Computed values

Sn₂CdBa₃O₈ (Pm) was studied in r2SCAN, where its electron effective mass equals 0.36 electron masses.